With binary-encounter-Bethe (BEB) theory on Hartree-Fock orbitals with an ωB97M-V threshold, we obtain for gaseous SiFCl2I (name: dichlorofluoroiodosilane) (remark: not checked against measurements) an electron-impact ionisation rate coefficient for Maxwellian electrons at kT = 2 eV of 3.5e-16 m³/s, an electron-impact ionisation rate coefficient for Maxwellian electrons at kT = 3 eV of 3e-15 m³/s, an electron-impact ionisation rate coefficient for Maxwellian electrons at kT = 5 eV of 1.9e-14 m³/s and an electron-impact ionisation rate coefficient for Maxwellian electrons at kT = 10 eV of 9.9e-14 m³/s. With binary-encounter-Bethe (BEB) theory on Hartree-Fock orbitals with an ωB97M-V threshold, we obtain for gaseous BF(OH) (name: fluoro(hydroxo)boron) (remark: not checked against measurements) an electron-impact ionisation rate coefficient for Maxwellian electrons at kT = 2 eV of 9.3e-17 m³/s, an electron-impact ionisation rate coefficient for Maxwellian electrons at kT = 3 eV of 6.4e-16 m³/s, an electron-impact ionisation rate coefficient for Maxwellian electrons at kT = 5 eV of 4e-15 m³/s and an electron-impact ionisation rate coefficient for Maxwellian electrons at kT = 10 eV of 2.2e-14 m³/s. With binary-encounter-Bethe (BEB) theory on Hartree-Fock orbitals with an ωB97M-V threshold, we obtain for gaseous RuH2(CO) (name: carbonyldihydridoruthenium) (remark: not checked against measurements; Hartree-Fock's electronic state may differ from DFT's) an electron-impact ionisation rate coefficient for Maxwellian electrons at kT = 2 eV of 3.6e-16 m³/s, an electron-impact ionisation rate coefficient for Maxwellian electrons at kT = 3 eV of 2.6e-15 m³/s, an electron-impact ionisation rate coefficient for Maxwellian electrons at kT = 5 eV of 1.5e-14 m³/s and an electron-impact ionisation rate coefficient for Maxwellian electrons at kT = 10 eV of 7.1e-14 m³/s. Calculations on gaseous Te(iPr)F (name: fluoro(isopropyl)tellurium) with binary-encounter-Bethe (BEB) theory on Hartree-Fock orbitals with an ωB97M-V threshold (remark: not checked against measurements) yield an electron-impact ionisation rate coefficient for Maxwellian electrons at kT = 2 eV of 6.3e-16 m³/s, an electron-impact ionisation rate coefficient for Maxwellian electrons at kT = 3 eV of 3.8e-15 m³/s, an electron-impact ionisation rate coefficient for Maxwellian electrons at kT = 5 eV of 2.1e-14 m³/s and an electron-impact ionisation rate coefficient for Maxwellian electrons at kT = 10 eV of 9.6e-14 m³/s. With binary-encounter-Bethe (BEB) theory on Hartree-Fock orbitals with an ωB97M-V threshold, we obtain for gaseous YMe (name: methylyttrium) (remark: not checked against measurements; Hartree-Fock's electronic state may differ from DFT's) an electron-impact ionisation rate coefficient for Maxwellian electrons at kT = 2 eV of 3.2e-15 m³/s, an electron-impact ionisation rate coefficient for Maxwellian electrons at kT = 3 eV of 1.2e-14 m³/s, an electron-impact ionisation rate coefficient for Maxwellian electrons at kT = 5 eV of 4e-14 m³/s and an electron-impact ionisation rate coefficient for Maxwellian electrons at kT = 10 eV of 1.2e-13 m³/s. Calculations on gaseous SI (name: sulfur monoiodide) with binary-encounter-Bethe (BEB) theory on Hartree-Fock orbitals with an ωB97M-V threshold (remark: not checked against measurements) yield an electron-impact ionisation rate coefficient for Maxwellian electrons at kT = 2 eV of 4.1e-16 m³/s, an electron-impact ionisation rate coefficient for Maxwellian electrons at kT = 3 eV of 2.9e-15 m³/s, an electron-impact ionisation rate coefficient for Maxwellian electrons at kT = 5 eV of 1.7e-14 m³/s and an electron-impact ionisation rate coefficient for Maxwellian electrons at kT = 10 eV of 7.5e-14 m³/s. Calculations on gaseous MoO2(OH)2 (name: dihydroxodioxomolybdenum) with binary-encounter-Bethe (BEB) theory on Hartree-Fock orbitals with an ωB97M-V threshold (remark: not checked against measurements; Hartree-Fock's electronic state may differ from DFT's) yield an electron-impact ionisation rate coefficient for Maxwellian electrons at kT = 2 eV of 5.9e-17 m³/s, an electron-impact ionisation rate coefficient for Maxwellian electrons at kT = 3 eV of 7.3e-16 m³/s, an electron-impact ionisation rate coefficient for Maxwellian electrons at kT = 5 eV of 6.8e-15 m³/s and an electron-impact ionisation rate coefficient for Maxwellian electrons at kT = 10 eV of 4.6e-14 m³/s. With binary-encounter-Bethe (BEB) theory on Hartree-Fock orbitals with an ωB97M-V threshold, we obtain for gaseous FeCpH (name: (cyclopentadienyl)hydridoiron) (remark: not checked against measurements; Hartree-Fock's electronic state may differ from DFT's) an electron-impact ionisation rate coefficient for Maxwellian electrons at kT = 2 eV of 6.4e-16 m³/s, an electron-impact ionisation rate coefficient for Maxwellian electrons at kT = 3 eV of 4.1e-15 m³/s, an electron-impact ionisation rate coefficient for Maxwellian electrons at kT = 5 eV of 2.2e-14 m³/s and an electron-impact ionisation rate coefficient for Maxwellian electrons at kT = 10 eV of 1e-13 m³/s. With binary-encounter-Bethe (BEB) theory on Hartree-Fock orbitals with an ωB97M-V threshold, we obtain for gaseous AlCl2(NH3) (name: amminedichloroaluminium) (remark: not checked against measurements) an electron-impact ionisation rate coefficient for Maxwellian electrons at kT = 2 eV of 7.8e-16 m³/s, an electron-impact ionisation rate coefficient for Maxwellian electrons at kT = 3 eV of 4.4e-15 m³/s, an electron-impact ionisation rate coefficient for Maxwellian electrons at kT = 5 eV of 2.3e-14 m³/s and an electron-impact ionisation rate coefficient for Maxwellian electrons at kT = 10 eV of 1e-13 m³/s. With binary-encounter-Bethe (BEB) theory on Hartree-Fock orbitals with an ωB97M-V threshold, we obtain for gaseous Mo(O)Me (name: methyloxomolybdenum) (remark: not checked against measurements; Hartree-Fock's electronic state may differ from DFT's) an electron-impact ionisation rate coefficient for Maxwellian electrons at kT = 2 eV of 4.1e-16 m³/s, an electron-impact ionisation rate coefficient for Maxwellian electrons at kT = 3 eV of 2.6e-15 m³/s, an electron-impact ionisation rate coefficient for Maxwellian electrons at kT = 5 eV of 1.4e-14 m³/s and an electron-impact ionisation rate coefficient for Maxwellian electrons at kT = 10 eV of 6.7e-14 m³/s. Calculations on gaseous GeH2(py) (name: dihydrido(pyridine)germanium) with binary-encounter-Bethe (BEB) theory on Hartree-Fock orbitals with an ωB97M-V threshold (remark: not checked against measurements) yield an electron-impact ionisation rate coefficient for Maxwellian electrons at kT = 2 eV of 1.3e-15 m³/s, an electron-impact ionisation rate coefficient for Maxwellian electrons at kT = 3 eV of 7e-15 m³/s, an electron-impact ionisation rate coefficient for Maxwellian electrons at kT = 5 eV of 3.3e-14 m³/s and an electron-impact ionisation rate coefficient for Maxwellian electrons at kT = 10 eV of 1.4e-13 m³/s. Calculations on gaseous SiEt (name: ethylsilicon) with binary-encounter-Bethe (BEB) theory on Hartree-Fock orbitals with an ωB97M-V threshold (remark: not checked against measurements) yield an electron-impact ionisation rate coefficient for Maxwellian electrons at kT = 2 eV of 1.1e-15 m³/s, an electron-impact ionisation rate coefficient for Maxwellian electrons at kT = 3 eV of 5.2e-15 m³/s, an electron-impact ionisation rate coefficient for Maxwellian electrons at kT = 5 eV of 2.2e-14 m³/s and an electron-impact ionisation rate coefficient for Maxwellian electrons at kT = 10 eV of 8.8e-14 m³/s. With binary-encounter-Bethe (BEB) theory on Hartree-Fock orbitals with an ωB97M-V threshold, we obtain for gaseous WCl5(SMe) (name: pentachloro(methanethiolato)tungsten) (remark: not checked against measurements; Hartree-Fock's electronic state may differ from DFT's) an electron-impact ionisation rate coefficient for Maxwellian electrons at kT = 2 eV of 4.5e-16 m³/s, an electron-impact ionisation rate coefficient for Maxwellian electrons at kT = 3 eV of 4.1e-15 m³/s, an electron-impact ionisation rate coefficient for Maxwellian electrons at kT = 5 eV of 3e-14 m³/s and an electron-impact ionisation rate coefficient for Maxwellian electrons at kT = 10 eV of 1.7e-13 m³/s. With binary-encounter-Bethe (BEB) theory on Hartree-Fock orbitals with an ωB97M-V threshold, we obtain for gaseous PHEt (name: ethylhydridophosphorus) (remark: not checked against measurements) an electron-impact ionisation rate coefficient for Maxwellian electrons at kT = 2 eV of 3.7e-16 m³/s, an electron-impact ionisation rate coefficient for Maxwellian electrons at kT = 3 eV of 2.6e-15 m³/s, an electron-impact ionisation rate coefficient for Maxwellian electrons at kT = 5 eV of 1.5e-14 m³/s and an electron-impact ionisation rate coefficient for Maxwellian electrons at kT = 10 eV of 7.2e-14 m³/s. Calculations on gaseous GaCl3(C2H4) (name: trichloro(ethylene)gallium) with binary-encounter-Bethe (BEB) theory on Hartree-Fock orbitals with an ωB97M-V threshold (remark: not checked against measurements) yield an electron-impact ionisation rate coefficient for Maxwellian electrons at kT = 2 eV of 2.2e-16 m³/s, an electron-impact ionisation rate coefficient for Maxwellian electrons at kT = 3 eV of 2.4e-15 m³/s, an electron-impact ionisation rate coefficient for Maxwellian electrons at kT = 5 eV of 1.9e-14 m³/s and an electron-impact ionisation rate coefficient for Maxwellian electrons at kT = 10 eV of 1.1e-13 m³/s. With binary-encounter-Bethe (BEB) theory on Hartree-Fock orbitals with an ωB97M-V threshold, we obtain for gaseous MoO2(NMe2) (name: (dimethylamido)dioxomolybdenum) (remark: not checked against measurements; Hartree-Fock's electronic state may differ from DFT's) an electron-impact ionisation rate coefficient for Maxwellian electrons at kT = 2 eV of 2.6e-16 m³/s, an electron-impact ionisation rate coefficient for Maxwellian electrons at kT = 3 eV of 2e-15 m³/s, an electron-impact ionisation rate coefficient for Maxwellian electrons at kT = 5 eV of 1.4e-14 m³/s and an electron-impact ionisation rate coefficient for Maxwellian electrons at kT = 10 eV of 8e-14 m³/s. Calculations on gaseous Ti(OH)3 (name: trihydroxotitanium) with binary-encounter-Bethe (BEB) theory on Hartree-Fock orbitals with an ωB97M-V threshold (remark: not checked against measurements; Hartree-Fock's electronic state may differ from DFT's) yield an electron-impact ionisation rate coefficient for Maxwellian electrons at kT = 2 eV of 1.8e-16 m³/s, an electron-impact ionisation rate coefficient for Maxwellian electrons at kT = 3 eV of 1.3e-15 m³/s, an electron-impact ionisation rate coefficient for Maxwellian electrons at kT = 5 eV of 9e-15 m³/s and an electron-impact ionisation rate coefficient for Maxwellian electrons at kT = 10 eV of 5.1e-14 m³/s. Calculations on gaseous InMe2(NH3) (name: amminedimethylindium) with binary-encounter-Bethe (BEB) theory on Hartree-Fock orbitals with an ωB97M-V threshold (remark: not checked against measurements) yield an electron-impact ionisation rate coefficient for Maxwellian electrons at kT = 2 eV of 1.6e-15 m³/s, an electron-impact ionisation rate coefficient for Maxwellian electrons at kT = 3 eV of 6.8e-15 m³/s, an electron-impact ionisation rate coefficient for Maxwellian electrons at kT = 5 eV of 2.9e-14 m³/s and an electron-impact ionisation rate coefficient for Maxwellian electrons at kT = 10 eV of 1.1e-13 m³/s. With binary-encounter-Bethe (BEB) theory on Hartree-Fock orbitals with an ωB97M-V threshold, we obtain for gaseous WOCl2 (name: dichlorooxotungsten) (remark: not checked against measurements; Hartree-Fock's electronic state may differ from DFT's; a ground state's spin is unsure) an electron-impact ionisation rate coefficient for Maxwellian electrons at kT = 2 eV of 1.8e-16 m³/s, an electron-impact ionisation rate coefficient for Maxwellian electrons at kT = 3 eV of 1.7e-15 m³/s, an electron-impact ionisation rate coefficient for Maxwellian electrons at kT = 5 eV of 1.3e-14 m³/s and an electron-impact ionisation rate coefficient for Maxwellian electrons at kT = 10 eV of 7.2e-14 m³/s. With binary-encounter-Bethe (BEB) theory on Hartree-Fock orbitals with an ωB97M-V threshold, we obtain for gaseous AsH2Et (name: ethylarsine) (remark: not checked against measurements) an electron-impact ionisation rate coefficient for Maxwellian electrons at kT = 2 eV of 3.2e-16 m³/s, an electron-impact ionisation rate coefficient for Maxwellian electrons at kT = 3 eV of 2.5e-15 m³/s, an electron-impact ionisation rate coefficient for Maxwellian electrons at kT = 5 eV of 1.5e-14 m³/s and an electron-impact ionisation rate coefficient for Maxwellian electrons at kT = 10 eV of 7.6e-14 m³/s. With binary-encounter-Bethe (BEB) theory on Hartree-Fock orbitals with an ωB97M-V threshold, we obtain for gaseous IrOCl4 (name: tetrachlorooxoiridium) (remark: not checked against measurements; its ionization threshold is unsure; Hartree-Fock's electronic state may differ from DFT's) an electron-impact ionisation rate coefficient for Maxwellian electrons at kT = 2 eV of 2.8e-16 m³/s, an electron-impact ionisation rate coefficient for Maxwellian electrons at kT = 3 eV of 2.7e-15 m³/s, an electron-impact ionisation rate coefficient for Maxwellian electrons at kT = 5 eV of 2e-14 m³/s and an electron-impact ionisation rate coefficient for Maxwellian electrons at kT = 10 eV of 1.1e-13 m³/s. With binary-encounter-Bethe (BEB) theory on Hartree-Fock orbitals with an ωB97M-V threshold, we obtain for gaseous SiEt(OMe) (name: ethyl(methoxo)silicon) (remark: not checked against measurements) an electron-impact ionisation rate coefficient for Maxwellian electrons at kT = 2 eV of 5.8e-16 m³/s, an electron-impact ionisation rate coefficient for Maxwellian electrons at kT = 3 eV of 3.6e-15 m³/s, an electron-impact ionisation rate coefficient for Maxwellian electrons at kT = 5 eV of 2e-14 m³/s and an electron-impact ionisation rate coefficient for Maxwellian electrons at kT = 10 eV of 9.5e-14 m³/s. Calculations on gaseous Bi(SiH3) (name: (silyl)bismuth) with binary-encounter-Bethe (BEB) theory on Hartree-Fock orbitals with an ωB97M-V threshold (remark: not checked against measurements) yield an electron-impact ionisation rate coefficient for Maxwellian electrons at kT = 2 eV of 1.3e-15 m³/s, an electron-impact ionisation rate coefficient for Maxwellian electrons at kT = 3 eV of 6.7e-15 m³/s, an electron-impact ionisation rate coefficient for Maxwellian electrons at kT = 5 eV of 2.9e-14 m³/s and an electron-impact ionisation rate coefficient for Maxwellian electrons at kT = 10 eV of 1.1e-13 m³/s. Calculations on gaseous WO(NMe2)2 (name: bis(dimethylamido)oxotungsten) with binary-encounter-Bethe (BEB) theory on Hartree-Fock orbitals with an ωB97M-V threshold (remark: not checked against measurements; Hartree-Fock's electronic state may differ from DFT's) yield an electron-impact ionisation rate coefficient for Maxwellian electrons at kT = 2 eV of 1.5e-15 m³/s, an electron-impact ionisation rate coefficient for Maxwellian electrons at kT = 3 eV of 7.3e-15 m³/s, an electron-impact ionisation rate coefficient for Maxwellian electrons at kT = 5 eV of 3.4e-14 m³/s and an electron-impact ionisation rate coefficient for Maxwellian electrons at kT = 10 eV of 1.5e-13 m³/s.